{"formula": "H-covered InP(001)-2×2", "case": "reaction In(CH3)3(g) + H* → In(CH3)2* + CH4(g) (exchange with a surface group; the molecule's C atom bonds to the surface group's H atom, and the rest of the molecule stays on the surface) at a surface P atom, one H adsorbed on each dimer, 1.39 nm² slab cell", "xc": "r²SCAN+rVV10", "remark": "not checked against measurements", "adsorption energy before reaction (negative if bound) [eV]": -1.01, "reaction energy (from the separated reactants to the separated products) [eV]": -1.75, "reaction energy (from the separated reactants to the adsorbed products, before desorption) [eV]": -1.33}
{"formula": "bare Cu(111) surface", "case": "Cl atom (in Cl3MoO; bonded to Mo, and to Cu of the surface) of reacted MoOCl4 (split into Cl3MoO (on Cu) and Cl (on Cu)), adsorption density 1.14 nm⁻²", "xc": "RPBE ΔSCF on r²SCAN+rVV10 geometries", "remark": "its lab check passed, but had no case like this; other products may be lower", "core-level Cl 2p3/2 binding energy (from the Fermi level, calibrated to one measured line) [eV]": 198.42}
{"formula": "Zn-doped tetragonal (P42/nmc) Hf₀.₅Zr₀.₅O₂ with Zn on 3.12% of cation sites and compensating vacancies on 1.56% of O sites", "case": "0% biaxial strain relative to the polar phase's (001) plane, lowest-energy orientation for this phase, one Zr₁₆Hf₁₅ZnO₆₃ SQS cell", "xc": "PBEsol", "remark": "not checked against measurements", "mean optical permittivity": 5.30}
{"formula": "4H-SiC", "sg": "P63mc", "case": "Ga on C's site, 4H polytype, hexagonal (h) C site, charge +2, 3 unpaired electrons", "xc": "r2SCAN", "on-site force constant of Ga (softest direction) [eV/Å²]": 15.7, "on-site force constant of Ga (intermediate direction) [eV/Å²]": 16.1, "on-site force constant of Ga (stiffest direction) [eV/Å²]": 16.1}
{"formula": "gas-phase dissociative electron attachment e⁻ + GaMe2(SH) → GaMe(SH)⁻ + CH3", "xc": "PBE0-D3(BJ)//ωB97X-D3(BJ)", "remark": "not checked against measurements", "thermochemical threshold energy at 0 K [eV]": 1.52}
{"formula": "the gas-phase dissociative ionization e⁻ + MgI(NH2) → Mg(NH2) + I⁺ + 2 e⁻", "xc": "ωB97M-V//ωB97X-D3(BJ)", "remark": "not checked against measurements", "thermochemical threshold energy at 0 K [eV]": 13.85}
{"formula": "unimolecular decomposition WHCl₅⁻ → H + WCl₅⁻ in vacuum", "xc": "ωB97M-V//ωB97X-D3(BJ)", "remark": "not checked against measurements; far from the other functionals", "dissociation energy at 0 K [eV]": 1.64}
{"formula": "bare GaN(10-10)", "case": "neutral In atom on Ga's site, 1.32 nm² supercell", "xc": "RPBE//r²SCAN+rVV10", "remark": "r2SCAN+rVV10 missed its lab check", "segregation energy from the sixth atomic layer to the top atomic layer (negative if favourable) [eV]": -0.33, "segregation energy from the sixth atomic layer to the second atomic layer (negative if favourable) [eV]": -0.01, "segregation energy from the sixth atomic layer to the third atomic layer (negative if favourable) [eV]": -0.12, "segregation energy from the sixth atomic layer to the fourth atomic layer (negative if favourable) [eV]": -0.01}